Computed values

## amorphous In-Ga-Zn oxide (In:Ga:Zn = 2:1:3), O atom (bonded to 3 In and 1 Ga; to 2 In and 1 Ga without the defect; 2.64 Å from the defect) at an O vacancy (charge 0; the missing O was bonded to 1 In, 1 Ga and 2 Zn; nearest metals Zn at 1.7 Å, In at 1.7 Å, Ga at 2.0 Å, Zn at 2.4 Å and Zn at 3.5 Å)
r²SCAN results
remark: such values missed their lab check; a learned potential made the glass; it may ionize in a larger cell; includes a lasting rearrangement of the glass
¹⁷O quadrupole coupling constant (C_Q): 3.07 MHz
asymmetry parameter of the nuclear quadrupole interaction: 0.20

## MoF<sub>4</sub> + F⁺ + 2e⁻ channel in the electron ionization of gas-phase MoF<sub>5</sub>
r2SCAN-D4//ωB97X-D3(BJ) results
remark: not checked against measurements
thermodynamic threshold energy at 0 K: 21.87 eV

## asymmetric coincidence-site-lattice GB in bcc W, Σ = 75, 52.2°, (3 -4 0)/(2 -11 10), with C interstitial, site ranked 17 of 135 from the most stable by a learned potential, 0.66 solute atoms per nm²
r²SCAN results
shortest C–W interatomic distance: 2.02 Å
carbon solute charge by Bader partitioning: -1.71 e
volume of the C solute's Voronoi cell: 10.1 Å3

## a-GaZnO (Ga:Zn = 2:1), Ga atom (with a share of the trapped electrons; neighbours O at 1.89, 1.98 and 2.07 Å; nearest metal Ga at 2.64 Å; 1.42 Å from the defect) at an O vacancy (charge 0; the missing O was bonded to 3 Ga; nearest metals Ga at 1.4 Å, Ga at 1.6 Å, Ga at 2.3 Å, Zn at 3.2 Å and Ga at 3.3 Å)
r²SCAN results
remark: a learned potential made the glass
s-electron gain inside the atomic sphere vs. the same atom with no defect: 0.16